Q: What does r2SCAN+rVV10 give for a free-standing ZrO2 slab (parent phase: polar orthorhombic Pca21, orientation: (100), cation layers: 6) (polar axis: c, adsorbed HF: 1 per face, cell area: 26 Å²) (remark: not checked against measurements)?
A: The ⟨d_M–OH⟩ for surface μ_2-OH is 2.17 Å and the mean QTAIM charge of surface OH with 2 nearest-neighbour cations is -0.69 e.

Task: estimate the r2SCAN+rVV10 result for a free-standing Hf0.5Zr0.5O2 slab (parent phase: polar orthorhombic Pca21, orientation: (101), cation layers: 8) (polar axis along c, alternating Hf and Zr planes, 3 H2O adsorbed on each surface and 1 H⁺ transferred from the positive to the negative surface per 37 Å² cell) (remark: not checked against measurements).
Answer: avg. OH–cation bond length (CN 2, positive polar face) 2.28 Å, Bader charge averaged over OH species bonded to 2 cations at the surface with positive bound charge -0.71 e, avg. OH–cation bond length (CN 3, positive polar face) 2.29 Å, Bader charge averaged over OH species bonded to 3 cations at the surface with positive bound charge -0.69 e, ⟨d(M–H2O)⟩ for H2O bound to 1 cation on the P+ face 2.25 Å and average Bader charge of H2O coordinated to 1 cation on the positively polarized surface 0.00 e